Simulation summary

fcc Ir(111) with one adsorbed Ta atom per cell, 102 Å² surface cell by r2SCAN -> mean Ir–Ta bond distance across the interface between added atoms and substrate 2.39 Å